DFT results

| Formula | Symmetry | Case | Theory | Remark | Result |
|---|---|---|---|---|---|
| HgTl2SiTe4 | I-42m | - | r²SCAN | - | atomic volume 32.7 Å³/atom |
| AlNiHf4 | I422 | neutral hafnium-on-nickel antisite, 24-atom cell | TASK | - | density of electronic states g(E) within roughly 0.4 eV on either side of the Fermi level 0.831 states/eV per atom |
| In6AgZnAu4Y4Ca2 | Imm2 | - | LDA | doubtful: it includes the strain energy of another functional's geometry | formation energy -0.71 eV per atom |
| ZnAl2Ba12 | I4/m | - | r²SCAN | - | density ρ 3.751 g cm⁻³; mean nearest-neighbour (NN) spacing 3.518 Å; unit-cell parameter a 11.04 Å; c lattice constant 12.83 Å; mean interatomic distance between aluminum and its 8 nearest neighbouring atoms 3.527 Å; mean interatomic distance between zinc and its 8 nearest neighbouring atoms 3.519 Å |
| GaInAs2 | P-4m2 | (100) slab, 18.7 Å film | r2SCAN+D3(BJ)-ATM | - | VBM depth below vacuum 5.00 eV |
| Ga2CuPtCa | I-4m2 | (100) slab, 4.1 Å film | vdW-DF-cx | doubtful | density of electronic states g(E) within roughly 0.2 eV on either side of the Fermi level 0.519 states/eV per atom |
| Cr4Al | - | (110) film, about 9 Å thick ({310} on the underlying cubic axes), with Mo for the outermost Cr | r²SCAN | - | density of electronic states g(E) within roughly 0.2 eV on either side of the Fermi level 0.731 states/eV per atom |
| VLiSi2O6 clinopyroxene | C2/c | (001) slab, 9.9 Å film | HISS | - | computed bandgap energy 3.86 eV |
| WSnO4 | P213 | In substituting for Sn, 1 in 4 | rSCAN | - | net magnetic moment of the simulation cell (spin only) 1 Bohr magnetons; maximum site-projected spin moment 0.432 Bohr magnetons |
| MgAl2TiO6 | R3 | H substituting for O (site 1 of 2), 1 in 24 | r2SCAN+D3(BJ) | - | net magnetic moment of the simulation cell (spin only) 1 Bohr magnetons; maximum site-projected spin moment 0.679 Bohr magnetons |
| Lu2Ba3O6 | I4/mmm | - | MACE-MPA-0+D3(BJ) (machine-learned potential) | - | lowest zone-center optical phonon frequency (negative if imaginary) 50.06 cm-1 |
| Li2CaI4 | C2/m | (110) surface, 4.3 Å film | HSE12s | - | VBM depth below vacuum 7.11 eV |
| MoW2ZrSe3S5 | Pm | - | rev-vdW-DF2 | doubtful | optical extinction coefficient at a wavelength of 589 nm 0.720 |
| BiPbO2F | P2_1/m | (100) slab, 12.3 Å film | HISS | - | EA 2.10 eV |
| Hg3STe2 | Cm | neutral sulfur vacancy, 36-atom cell | r²SCAN | - | mean outward displacement of first-shell atoms from the defect site -0.264 Å; largest displacement of a host atom 1.245 Å |
| NiMg6O8 | Fm-3m | neutral magnesium self-interstitial, 30-atom cell | PBEsol+DMFT | - | maximum long-time d-shell magnetic moment in the paramagnetic phase 1.017 Bohr magnetons; maximum short-time (τ = 0) d-shell moment 1.346 Bohr magnetons |